First-principles data

Within r2SCAN+rVV10, NEt3 adsorbed on bare θ-TaN(0001), ending in Ta (intact molecule, surface coverage 1.12 nm^-2) (remark: the surface is metastable, as it has a lower form) is found to have a closest bonding distance of adsorbate N to surface Ta of 2.43 angstrom, a closest bonding distance of adsorbate H to surface Ta of 2.17 angstrom, a largest adsorption-induced change in C-H bond length of 0.068 angstrom and a largest adsorption-induced change in C-N bond length of 0.036 angstrom.